DFT results

| compound | symmetry | case | method | remark | ¹⁷⁷Hf Fermi contact hyperfine interaction [MHz] | ¹⁷⁷Hf anisotropic hyperfine parameter b (A∥ = a + 2b) [MHz] |
|---|---|---|---|---|---|---|
| monoclinic HfO2 | P21/c | substitutional Ca impurity at the Hf site (Ca(Hf)), charge -1, spin 1/2, about C1 symmetry, nucleus: Hf with 7 O at 2.04 to 2.22 Å, 2.2 Å from the atom with the most spin | r2SCAN on HSE06 geometries | this charge is never the stable one; the isotropic part lacks core polarization | -15.6 | -0.63 |